| Crystal | System | Method | Remark | Result |
|---|---|---|---|---|
| Si0.5Ge0.5(100)-(2×1), with one F on each dimer atom | etch step (*Ge)2(*SiF)GeF → the surface without it + GeF2(g) (GeF2 leaving, with its neighbour's F), 1.22 nm² cell | transition-state theory on r2SCAN+rVV10 | this method missed its lab check on barriers; for the first to leave a perfect terrace; one random arrangement of the alloy; the products lie above the transition state | log10(k [s⁻¹]) of the activated step at 25 °C -52.6; log10(k [s⁻¹]) of the activated step at 250 °C -23.7; log10(k [s⁻¹]) of the activated step at 600 °C -8.3 |
| hydrogen-terminated Si(001)-2×1 surface | reaction H* + H* → H2(g) (recombinative desorption) with one atom from each of two neighbouring top atoms that aren't dimerised (GeH-H and GeH-H), surface supercell of 2.36 nm² | transition-state theory on HSE06-D3(BJ)//r2SCAN+rVV10 | r2SCAN+rVV10 missed its lab check on barriers; a lower path may exist | common logarithm of the reaction rate constant over the barrier (s⁻¹) at T = 400 °C -0.5; common logarithm of the reaction rate constant over the barrier (s⁻¹) at T = 600 °C 3.2; common logarithm of the reaction rate constant over the barrier (s⁻¹) at T = 800 °C 5.5; common logarithm of the reaction rate constant over the barrier (s⁻¹) at T = 1000 °C 7.2 |
| α-cristobalite SiO₂(101) with 4.9 single Si-OH groups per nm² | reaction O-SiH3* + H2O2 → O-SiH2(OH)* + H2O (oxidant's insertion; following O-H* + SiH3(NiPr2) → O-SiH3* + HNiPr2; the grafted Si is bonded to one O of the surface), surface supercell of 1.63 nm² | transition-state theory on RPBE//r2SCAN+rVV10 | not checked against measurements | log10 of the rate constant in s⁻¹ from an intermediate at 300 °C -3.3; log10 of the rate constant in s⁻¹ from an intermediate at 400 °C -1.2 |